Q: What does r2SCAN+rVV10 give for an O atom (bonded to Mo) of intact adsorbed MoOCl4 on bare monoclinic HfO2(-111) (coverage 0.76 per nm²)?
A: The bond length d(O-Mo) is 1.66 Å and the height along the surface normal, measured from the adsorbate-free slab's topmost heavy atom is 2.0 Å.